DFT results

When ZnV$_{3}$O$_{8}$ [P2$_{1}$/m] is calculated with r2SCAN+U, the hole mass (along b) is 2.8 m_e.
We ran HSE06 hybrid DFT on YInGa$_{2}$S$_{6}$ [C2/c] and found that its theoretical least direct gap is 2.39 eV and its theoretical band gap with spin-orbit coupling is 2.36 eV.